DFT results

We ran HSEsol on CsZnBr₃ (001) [C2/m] (slab thickness = 5.8 Å) and found that its calculated direct band gap is 5.437 eV. When substitutional Ga on the Si site in NbSiSe [P4/nmm] (site fraction 1/8) is calculated with r2SCAN+D3(BJ)-ATM, the energy of substitution is 0.44 eV.